compound; symmetry; case; method; remark; result
SrCu₂Ga; R3̄m; (101̄0) single crystal, transport along [1̄21̄0], fully diffuse surface scattering (p = 0); r²SCAN + a Boltzmann size-effect model; "not checked against measurements; its bulk resistivity comes from a calculation that missed its lab check"; "electrical resistivity at T = 295 K for a square cross-section interconnect line with 5 nm width 24.7 μΩ·cm; electrical resistivity at T = 295 K for a square cross-section interconnect line with 10 nm width 17.0 μΩ·cm; electrical resistivity at T = 295 K for a square cross-section interconnect line with 20 nm width 13.2 μΩ·cm"
PtPb; P63/mmc; (10-10) top surface, current along [-12-10], single crystal with fully diffuse surfaces; r²SCAN + a Boltzmann size-effect model; "not checked against measurements; its bulk resistivity comes from a calculation that missed its lab check"; "electrical resistivity at T = 295 K for a square cross-section interconnect line with 5 nm width 31.3 μΩ·cm; electrical resistivity at T = 295 K for a square cross-section interconnect line with 10 nm width 22.3 μΩ·cm; electrical resistivity at T = 295 K for a square cross-section interconnect line with 20 nm width 17.8 μΩ·cm"
Ni₂B (dinickel boride); I4/mcm; monocrystalline with (111) top facet, current flow in the plane of that facet and normal to [101̄], zero surface specularity; r²SCAN + a Boltzmann size-effect model; "not checked against measurements; its bulk resistivity comes from a calculation that missed its lab check"; "electrical resistivity at T = 295 K for a square cross-section interconnect line with 5 nm width 28.1 μΩ·cm; electrical resistivity at T = 295 K for a square cross-section interconnect line with 10 nm width 18.2 μΩ·cm; electrical resistivity at T = 295 K for a square cross-section interconnect line with 20 nm width 13.3 μΩ·cm"
MgAlSi; Pnma; (001) single crystal, transport along [010], fully diffuse surface scattering (p = 0); r²SCAN + a Boltzmann size-effect model; "not checked against measurements; its bulk resistivity comes from a calculation that missed its lab check"; "electrical resistivity at T = 295 K for a square cross-section interconnect line with 5 nm width 24.2 μΩ·cm; electrical resistivity at T = 295 K for a square cross-section interconnect line with 10 nm width 16.4 μΩ·cm; electrical resistivity at T = 295 K for a square cross-section interconnect line with 20 nm width 12.3 μΩ·cm"
B1 niobium carbide; -; Fuchs–Sondheimer p = 0, no grain-boundary scattering, averaged over orientations; r²SCAN+SOC + a Boltzmann size-effect model; "not checked against measurements; its bulk resistivity comes from a calculation that missed its lab check"; "electrical resistivity at T = 295 K for a square cross-section interconnect line with 5 nm width 38.4 μΩ·cm; electrical resistivity at T = 295 K for a square cross-section interconnect line with 10 nm width 31.1 μΩ·cm; electrical resistivity at T = 295 K for a square cross-section interconnect line with 20 nm width 27.7 μΩ·cm; electrical resistivity at T = 295 K for a square cross-section interconnect line with 50 nm width 25.8 μΩ·cm"
B19 AuCd; Pmma; (010) top surface, current along [100], single crystal with fully diffuse surfaces; r²SCAN + a Boltzmann size-effect model; "not checked against measurements; its bulk resistivity comes from a calculation that missed its lab check"; "electrical resistivity at T = 295 K for a square cross-section interconnect line with 5 nm width 26.0 μΩ·cm; electrical resistivity at T = 295 K for a square cross-section interconnect line with 10 nm width 16.1 μΩ·cm; electrical resistivity at T = 295 K for a square cross-section interconnect line with 20 nm width 11.2 μΩ·cm"
orthorhombic copper germanide; -; (110)-oriented top face, current direction [001], single-crystalline, specularity p = 0, a axis shorter than b; r²SCAN + a Boltzmann size-effect model; "not checked against measurements; its bulk resistivity comes from a calculation that missed its lab check"; "electrical resistivity at T = 295 K for a square cross-section interconnect line with 5 nm width 33.6 μΩ·cm; electrical resistivity at T = 295 K for a square cross-section interconnect line with 10 nm width 21.3 μΩ·cm; electrical resistivity at T = 295 K for a square cross-section interconnect line with 20 nm width 15.0 μΩ·cm"
L12 ScGa3; Pm-3m; averaged over orientations, single crystal with fully diffuse surfaces; RPBE + a Boltzmann size-effect model; "not checked against measurements; its bulk resistivity comes from a calculation that missed its lab check"; "electrical resistivity at T = 295 K for a square cross-section interconnect line with 5 nm width 32.3 μΩ·cm; electrical resistivity at T = 295 K for a square cross-section interconnect line with 10 nm width 23.1 μΩ·cm; electrical resistivity at T = 295 K for a square cross-section interconnect line with 20 nm width 18.4 μΩ·cm; electrical resistivity at T = 295 K for a square cross-section interconnect line with 50 nm width 15.7 μΩ·cm"
Re₃N; P6̄m2; Fuchs–Sondheimer p = 0, no grain-boundary scattering, averaged over orientations; RPBE + a Boltzmann size-effect model; "not checked against measurements; its bulk resistivity comes from a calculation that missed its lab check"; "electrical resistivity at T = 295 K for a square cross-section interconnect line with 5 nm width 34.5 μΩ·cm; electrical resistivity at T = 295 K for a square cross-section interconnect line with 10 nm width 24.9 μΩ·cm; electrical resistivity at T = 295 K for a square cross-section interconnect line with 20 nm width 20.2 μΩ·cm; electrical resistivity at T = 295 K for a square cross-section interconnect line with 50 nm width 17.6 μΩ·cm"
D022 VNi₃; -; (110) single crystal, transport along [11̄1], fully diffuse surface scattering (p = 0); r²SCAN + a Boltzmann size-effect model; "not checked against measurements; its bulk resistivity comes from a calculation that missed its lab check"; "electrical resistivity at T = 295 K for a square cross-section interconnect line with 5 nm width 35.2 μΩ·cm; electrical resistivity at T = 295 K for a square cross-section interconnect line with 10 nm width 24.0 μΩ·cm; electrical resistivity at T = 295 K for a square cross-section interconnect line with 20 nm width 18.3 μΩ·cm"
6R-CaSi2; R-3m; (10-11) top surface, current along [-12-10], single crystal with fully diffuse surfaces; r²SCAN + a Boltzmann size-effect model; "not checked against measurements; its bulk resistivity comes from a calculation that missed its lab check"; "electrical resistivity at T = 295 K for a square cross-section interconnect line with 5 nm width 78.9 μΩ·cm; electrical resistivity at T = 295 K for a square cross-section interconnect line with 10 nm width 55.1 μΩ·cm; electrical resistivity at T = 295 K for a square cross-section interconnect line with 20 nm width 41.7 μΩ·cm"
LuNi4B; P6/mmm; averaged over orientations, single crystal with fully diffuse surfaces; PBEsol + a Boltzmann size-effect model; "not checked against measurements; its bulk resistivity comes from a calculation that missed its lab check"; "electrical resistivity at T = 295 K for a square cross-section interconnect line with 5 nm width 58.0 μΩ·cm; electrical resistivity at T = 295 K for a square cross-section interconnect line with 10 nm width 39.2 μΩ·cm; electrical resistivity at T = 295 K for a square cross-section interconnect line with 20 nm width 29.7 μΩ·cm; electrical resistivity at T = 295 K for a square cross-section interconnect line with 50 nm width 24.1 μΩ·cm"
Pd₅AgP; P4/mmm; (111) single crystal, transport along [11̄0], fully diffuse surface scattering (p = 0); r²SCAN + a Boltzmann size-effect model; "not checked against measurements; its bulk resistivity comes from a calculation that missed its lab check"; "electrical resistivity at T = 295 K for a square cross-section interconnect line with 5 nm width 36.1 μΩ·cm; electrical resistivity at T = 295 K for a square cross-section interconnect line with 10 nm width 22.6 μΩ·cm; electrical resistivity at T = 295 K for a square cross-section interconnect line with 20 nm width 15.6 μΩ·cm"
SrNi₃Ge₂; P6₃/mmc; (0001) single crystal, transport along [112̄0], fully diffuse surface scattering (p = 0); r²SCAN + a Boltzmann size-effect model; "not checked against measurements; its bulk resistivity comes from a calculation that missed its lab check"; "electrical resistivity at T = 295 K for a square cross-section interconnect line with 5 nm width 21.7 μΩ·cm; electrical resistivity at T = 295 K for a square cross-section interconnect line with 10 nm width 15.0 μΩ·cm; electrical resistivity at T = 295 K for a square cross-section interconnect line with 20 nm width 11.5 μΩ·cm"
C40 vanadium disilicide; P6₂22; monocrystalline with (101̄1) top facet, current flow in the plane of that facet and normal to [1̄21̄0], zero surface specularity; r²SCAN + a Boltzmann size-effect model; "not checked against measurements; its bulk resistivity comes from a calculation that missed its lab check"; "electrical resistivity at T = 295 K for a square cross-section interconnect line with 5 nm width 80.3 μΩ·cm; electrical resistivity at T = 295 K for a square cross-section interconnect line with 10 nm width 61.2 μΩ·cm; electrical resistivity at T = 295 K for a square cross-section interconnect line with 20 nm width 51.8 μΩ·cm"
NiZnSb; F-43m; averaged over orientations, single crystal with fully diffuse surfaces; r²SCAN + a Boltzmann size-effect model; "not checked against measurements; its bulk resistivity comes from a calculation that missed its lab check"; "electrical resistivity at T = 295 K for a square cross-section interconnect line with 5 nm width 27.0 μΩ·cm; electrical resistivity at T = 295 K for a square cross-section interconnect line with 10 nm width 17.3 μΩ·cm; electrical resistivity at T = 295 K for a square cross-section interconnect line with 20 nm width 12.3 μΩ·cm; electrical resistivity at T = 295 K for a square cross-section interconnect line with 50 nm width 9.41 μΩ·cm"
Nb2B3; Cmcm; (011) top surface, current in that plane and perpendicular to [100], single crystal with fully diffuse surfaces; r²SCAN + a Boltzmann size-effect model; "not checked against measurements; its bulk resistivity comes from a calculation that missed its lab check"; "electrical resistivity at T = 295 K for a square cross-section interconnect line with 5 nm width 46.4 μΩ·cm; electrical resistivity at T = 295 K for a square cross-section interconnect line with 10 nm width 31.2 μΩ·cm; electrical resistivity at T = 295 K for a square cross-section interconnect line with 20 nm width 23.5 μΩ·cm"
Li₂PdIn; F4̄3m; monocrystalline with (110) top facet, current flow in the plane of that facet and normal to [11̄0], zero surface specularity; r²SCAN + a Boltzmann size-effect model; "not checked against measurements; its bulk resistivity comes from a calculation that missed its lab check"; "electrical resistivity at T = 295 K for a square cross-section interconnect line with 5 nm width 27.6 μΩ·cm; electrical resistivity at T = 295 K for a square cross-section interconnect line with 10 nm width 17.8 μΩ·cm; electrical resistivity at T = 295 K for a square cross-section interconnect line with 20 nm width 12.8 μΩ·cm"
L12 zirconium trialuminide; Pm3̄m; (111) single crystal, transport along [101̄], fully diffuse surface scattering (p = 0); r²SCAN + a Boltzmann size-effect model; "not checked against measurements; its bulk resistivity comes from a calculation that missed its lab check"; "electrical resistivity at T = 295 K for a square cross-section interconnect line with 5 nm width 27.4 μΩ·cm; electrical resistivity at T = 295 K for a square cross-section interconnect line with 10 nm width 18.6 μΩ·cm; electrical resistivity at T = 295 K for a square cross-section interconnect line with 20 nm width 14.1 μΩ·cm"
ScCo₂Si₂; I4/mmm; (110) single crystal, transport along [11̄0], fully diffuse surface scattering (p = 0); r²SCAN + a Boltzmann size-effect model; "not checked against measurements; its bulk resistivity comes from a calculation that missed its lab check"; "electrical resistivity at T = 295 K for a square cross-section interconnect line with 5 nm width 56.8 μΩ·cm; electrical resistivity at T = 295 K for a square cross-section interconnect line with 10 nm width 37.5 μΩ·cm; electrical resistivity at T = 295 K for a square cross-section interconnect line with 20 nm width 27.7 μΩ·cm"
Nb₃Be₂; P4/mbm; monocrystalline with (110) top facet, current flow in the plane of that facet and normal to [001], zero surface specularity; r²SCAN + a Boltzmann size-effect model; "not checked against measurements; its bulk resistivity comes from a calculation that missed its lab check"; "electrical resistivity at T = 295 K for a square cross-section interconnect line with 5 nm width 65.5 μΩ·cm; electrical resistivity at T = 295 K for a square cross-section interconnect line with 10 nm width 56.4 μΩ·cm; electrical resistivity at T = 295 K for a square cross-section interconnect line with 20 nm width 52.1 μΩ·cm"
purple plague (AuAl₂); Fm3̄m; monocrystalline with (110) top facet, current flow in the plane of that facet and normal to [11̄0], zero surface specularity; r²SCAN + a Boltzmann size-effect model; "not checked against measurements; its bulk resistivity comes from a calculation that missed its lab check"; "electrical resistivity at T = 295 K for a square cross-section interconnect line with 5 nm width 23.3 μΩ·cm; electrical resistivity at T = 295 K for a square cross-section interconnect line with 10 nm width 15.2 μΩ·cm; electrical resistivity at T = 295 K for a square cross-section interconnect line with 20 nm width 10.7 μΩ·cm"
half-Heusler MgNiBi; -; monocrystalline with (001) top facet, current flow in the plane of that facet and normal to [110], zero surface specularity; r²SCAN + a Boltzmann size-effect model; "not checked against measurements; its bulk resistivity comes from a calculation that missed its lab check"; "electrical resistivity at T = 295 K for a square cross-section interconnect line with 5 nm width 33.7 μΩ·cm; electrical resistivity at T = 295 K for a square cross-section interconnect line with 10 nm width 21.4 μΩ·cm; electrical resistivity at T = 295 K for a square cross-section interconnect line with 20 nm width 15.3 μΩ·cm"
Ni₃Sb; Pmmn; (100)-oriented top face, current direction [001], single-crystalline, specularity p = 0, a axis shorter than b; r²SCAN + a Boltzmann size-effect model; "not checked against measurements; its bulk resistivity comes from a calculation that missed its lab check"; "electrical resistivity at T = 295 K for a square cross-section interconnect line with 5 nm width 29.4 μΩ·cm; electrical resistivity at T = 295 K for a square cross-section interconnect line with 10 nm width 20.1 μΩ·cm; electrical resistivity at T = 295 K for a square cross-section interconnect line with 20 nm width 15.6 μΩ·cm"
ε-cobalt monosilicide; -; monocrystalline with (110) top facet, current flow in the plane of that facet and normal to [001], zero surface specularity; r²SCAN + a Boltzmann size-effect model; "not checked against measurements; its bulk resistivity comes from a calculation that missed its lab check; leaves out conduction by topological surface states"; "electrical resistivity at T = 295 K for a square cross-section interconnect line with 5 nm width 365 μΩ·cm; electrical resistivity at T = 295 K for a square cross-section interconnect line with 10 nm width 230 μΩ·cm; electrical resistivity at T = 295 K for a square cross-section interconnect line with 20 nm width 155 μΩ·cm"
LuRh₃B₂; P6/mmm; monocrystalline with (112̄0) top facet, current flow in the plane of that facet and normal to [0001], zero surface specularity; r²SCAN + a Boltzmann size-effect model; "not checked against measurements; its bulk resistivity comes from a calculation that missed its lab check"; "electrical resistivity at T = 295 K for a square cross-section interconnect line with 5 nm width 173 μΩ·cm; electrical resistivity at T = 295 K for a square cross-section interconnect line with 10 nm width 131 μΩ·cm; electrical resistivity at T = 295 K for a square cross-section interconnect line with 20 nm width 109 μΩ·cm"
L12 ZrRh3; Pm-3m; averaged over orientations, single crystal with fully diffuse surfaces; r²SCAN + a Boltzmann size-effect model; "not checked against measurements; its bulk resistivity comes from a calculation that missed its lab check"; "electrical resistivity at T = 295 K for a square cross-section interconnect line with 5 nm width 27.1 μΩ·cm; electrical resistivity at T = 295 K for a square cross-section interconnect line with 10 nm width 19.3 μΩ·cm; electrical resistivity at T = 295 K for a square cross-section interconnect line with 20 nm width 15.4 μΩ·cm; electrical resistivity at T = 295 K for a square cross-section interconnect line with 50 nm width 13.1 μΩ·cm"
CrB-type tantalum monoboride; -; (010) single crystal, transport along [001], fully diffuse surface scattering (p = 0); r²SCAN + a Boltzmann size-effect model; "not checked against measurements; its bulk resistivity comes from a calculation that missed its lab check"; "electrical resistivity at T = 295 K for a square cross-section interconnect line with 5 nm width 33.7 μΩ·cm; electrical resistivity at T = 295 K for a square cross-section interconnect line with 10 nm width 20.9 μΩ·cm; electrical resistivity at T = 295 K for a square cross-section interconnect line with 20 nm width 14.3 μΩ·cm"
YPd; Cmcm; Fuchs–Sondheimer p = 0, no grain-boundary scattering, averaged over orientations; RPBE + a Boltzmann size-effect model; "not checked against measurements; its bulk resistivity comes from a calculation that missed its lab check"; "electrical resistivity at T = 295 K for a square cross-section interconnect line with 5 nm width 48.1 μΩ·cm; electrical resistivity at T = 295 K for a square cross-section interconnect line with 10 nm width 32.0 μΩ·cm; electrical resistivity at T = 295 K for a square cross-section interconnect line with 20 nm width 23.9 μΩ·cm; electrical resistivity at T = 295 K for a square cross-section interconnect line with 50 nm width 19.3 μΩ·cm"
CsCl-type LiPb; -; (001) single crystal, transport along [100], fully diffuse surface scattering (p = 0); PBEsol + a Boltzmann size-effect model; "not checked against measurements; its bulk resistivity comes from a calculation that missed its lab check; the phonons aren't converged; the lattice has imaginary phonons at 295 K in one or more functionals"; "electrical resistivity at T = 295 K for a square cross-section interconnect line with 5 nm width 20.7 μΩ·cm; electrical resistivity at T = 295 K for a square cross-section interconnect line with 10 nm width 16.6 μΩ·cm; electrical resistivity at T = 295 K for a square cross-section interconnect line with 20 nm width 14.6 μΩ·cm"
NbAu₂; P6/mmm; monocrystalline with (112̄0) top facet, current flow in the plane of that facet and normal to [0001], zero surface specularity; PBEsol + a Boltzmann size-effect model; "not checked against measurements; its bulk resistivity comes from a calculation that missed its lab check; the phonons aren't converged; the lattice has imaginary phonons at 295 K in one or more functionals"; "electrical resistivity at T = 295 K for a square cross-section interconnect line with 5 nm width 79.3 μΩ·cm; electrical resistivity at T = 295 K for a square cross-section interconnect line with 10 nm width 51.7 μΩ·cm; electrical resistivity at T = 295 K for a square cross-section interconnect line with 20 nm width 37.5 μΩ·cm"
Ni₃Sn; Pmmn; (111)-oriented top face, current direction [101̄], single-crystalline, specularity p = 0, a axis shorter than b; r²SCAN + a Boltzmann size-effect model; "not checked against measurements; its bulk resistivity comes from a calculation that missed its lab check"; "electrical resistivity at T = 295 K for a square cross-section interconnect line with 5 nm width 27.0 μΩ·cm; electrical resistivity at T = 295 K for a square cross-section interconnect line with 10 nm width 17.1 μΩ·cm; electrical resistivity at T = 295 K for a square cross-section interconnect line with 20 nm width 12.0 μΩ·cm"